Computed values

formula; symmetry; case; functional; work function [eV]
Ag₄Cu₃; #139; (1 0 7) surface plane; RPBE; 4.31
VTi₂C₂; #166; (011̄8) surface plane; r²SCAN; 3.65
ThTaC2; Pnma; (102) surface; r²SCAN; 2.89
TaTi₅C₃; #12; (0 0 1) surface plane; r²SCAN; 4.40
MoVTi₃; #12; (1 1 3̄) surface plane; r²SCAN; 4.29
Zn₂Ag₃Ba; #191; (112̄1) surface plane; r²SCAN+rVV10; 3.27
Mn5Ge3; P63/mcm; (0001) surface; r²SCAN; 3.99
NiSn; P63/mmc; (10-10) surface, no spin; r²SCAN; 4.38
GaPd₂LaSi; #129; (2 0 1) surface plane; r²SCAN; 3.57
Al₆Co₅; #71; (1 2 3) surface plane, nonmagnetic calculation; PBEsol; 4.82
Cu₃RhMg₂; #166; (112̄3) surface plane; r²SCAN; 4.11
OsAl; Pm-3m; (111) surface; r²SCAN; 4.91